DFT results

1. near-surface diffusion of atomic B into the Ru(10-10) slab, starting at the energetically preferred surface site and ending at the preferred site in the first 2.15 Å below the surface, 1.4 B atoms/nm²: rev-vdW-DF2 (remark: not checked against measurements) overall activation energy (no ZPE) 1.50 eV, zero-point energy correction to the barrier -0.01 eV, prefactor of the rate constant at 300 °C 6.4e+12 s⁻¹